InGaZnO4 in the amorphous state, O atom (bonded to 2 Ga and 1 Zn at 1.86 to 2.05 Å), undefected host, quenched structure no. 1
functional: r²SCAN
remark: such values missed their lab check; a learned potential made the glass
quadrupole coupling C_Q of ¹⁷O: 5.28 MHz
field-gradient asymmetry η: 0.39